First-principles data

| crystal | space group | case | theory | remark | log10 of the vacancies per host atom needed to trap half of the H (100 °C) | log10 of the vacancies per host atom needed to trap half of the H (400 °C) | log10 of the vacancies per host atom needed to trap half of the H (800 °C) |
|---|---|---|---|---|---|---|---|
| tantalum metal | Im3̄m, No. 229 | H–vacancy complex | PBEsol on rescaled r2SCAN geometries | not checked against measurements | -6.1 | -3.6 | -2.5 |
| hafnium mononitride | Fm3̄m, No. 225 | bound H–vacancy pair, with the vacancy on the N site, | r2SCAN+rVV10 on rescaled r2SCAN geometries | not checked against measurements | -24.9 | -14.0 | -9.0 |
| tungsten | Im3̄m, No. 229 | H–vacancy complex | PBEsol on rescaled r2SCAN geometries | not checked against measurements; it has a very soft mode at the vacancy, so its vibrations are rough | -19.1 | -11.0 | -7.4 |
| Al3Sc | Pm-3m | H trapped at a vacancy of Al | r2SCAN+rVV10 on rescaled r2SCAN geometries | not checked against measurements | -9.4 | -5.4 | -3.5 |
| hafnium monocarbide | Fm3̄m, No. 225 | bound H–vacancy pair, with the vacancy on the C site, | PBEsol on rescaled r2SCAN geometries | not checked against measurements | -24.3 | -13.4 | -8.4 |
| OsAl | Pm-3m | H trapped at a vacancy of Os | RPBE on rescaled r2SCAN geometries | not checked against measurements | -11.3 | -6.4 | -4.1 |
| platinum | Fm3̄m, No. 225 | H–vacancy complex | r²SCAN | not checked against measurements; run without spin, though r2SCAN would give the crystal moments | -7.8 | -4.3 | -2.6 |